DFT results

[DFT-HSE06] MgPbSi2Sb4 (I-4) (remark: doubtful: it includes the strain energy of another functional's geometry): ΔEf = 0.1 eV atom⁻¹
[DFT-PBEsol] BaTa2Se6 (P-31m): ΔEf = -0.9 eV atom⁻¹
[PET-MAD-S 1.6 (machine-learned potential)] CaLaTi4Ir6 (I4/mmm): ΔEf = -0.9 eV atom⁻¹
[optB86b-vdW] Y6Zn3Al2Ga (Immm) (remark: doubtful: it includes the strain energy of another functional's geometry): ΔEf = -0.5 eV atom⁻¹
[WC] Cd3Zn3S5Te (P3m1) (remark: doubtful: it includes the strain energy of another functional's geometry): ΔEf = -0.6 eV atom⁻¹
[DFT-PBEsol] rhombohedral Ni3Se2: ΔEf = -0.3 eV atom⁻¹; vs measured: formation enthalpy = -179.5 kJ/mol (298.15 K, direct reaction calorimetry)
[vdW-DF2] NiC2N2SeS (Cm): ΔEf = 0.1 eV atom⁻¹
[OFR2] LaNi3ZnAl (P2/m): ΔEf = -0.4 eV atom⁻¹
[DFT-r2SCAN] AuCu2Sn (I-4m2): ΔEf = 0.0 eV atom⁻¹
[DFT-PBEsol] Cu2PtIn (I4/mmm): ΔEf = -0.2 eV atom⁻¹
[DFT-PBEsol] BaSrCl4 (P4/nmm), periodic 2/2 multilayer: ΔEf = -2.6 eV atom⁻¹
[DFT-PBEsol] Sr3Zn3Bi2AsH3 (R3): ΔEf = -0.6 eV atom⁻¹
[rev-vdW-DF2] ScMg2Sb (P4/mmm) (remark: doubtful: it includes the strain energy of another functional's geometry): ΔEf = -0.4 eV atom⁻¹
[MS1] Li2CdSiTe4 (I-42m): ΔEf = -0.6 eV atom⁻¹
[DFT-r2SCAN] Cs2HfSe3 (Cmcm): ΔEf = -1.6 eV atom⁻¹
[DFT (LDA)] BaSrBiTaO6 (Cm): ΔEf = -2.9 eV atom⁻¹
[DFT-HSE06] Mg2Hg5S7 (R3m): ΔEf = -0.6 eV atom⁻¹
[RPA@r²SCAN] TiAuGa (F-43m): ΔEf = -0.4 eV atom⁻¹
[DFT (LDA)] LiBa2AgAs2 (P-6m2): ΔEf = -0.9 eV atom⁻¹
[DFT-PBEsol] Ba2SrB2O6 (R-3m): ΔEf = -2.9 eV atom⁻¹
[DFT-r2SCAN] Pd2Tl3 (P-3m1): ΔEf = -0.2 eV atom⁻¹
[BLYP] VPt2Al (Fm-3m) (remark: doubtful: it includes the strain energy of another functional's geometry): ΔEf = -0.6 eV atom⁻¹
[DFT-r2SCAN] Mg2La2Cu2Si3Ge (C2): ΔEf = -0.5 eV atom⁻¹
[PBEsol+D3] BaLa2O4 (Fd-3m) (remark: doubtful: it includes the strain energy of another functional's geometry): ΔEf = -3.3 eV atom⁻¹
[DFT-r2SCAN] LuScO3 (P21/m): ΔEf = -3.8 eV atom⁻¹
[DFT-r2SCAN] PtAu2 (Cmcm): ΔEf = 0.1 eV atom⁻¹
[DFT (LDA)] BeCdGeO4 (I-4): ΔEf = -2.1 eV atom⁻¹
[DFT-PBEsol] HfSiGe2O8 (P2/m): ΔEf = -2.4 eV atom⁻¹
[PET-OMAD-S+D3(BJ) (machine-learned potential)] Lu2In2Se5S (Cm): ΔEf = -1.0 eV atom⁻¹
[BLYP] MgY2GeO6 (R-3) (remark: doubtful: it includes the strain energy of another functional's geometry): ΔEf = -2.9 eV atom⁻¹
[DFT-PBEsol] Ta5Ge (Cmmm): ΔEf = -0.1 eV atom⁻¹
[DFT (LDA)] Pt3TeSe5 (P3m1) (remark: doubtful: it includes the strain energy of another functional's geometry): ΔEf = -0.4 eV atom⁻¹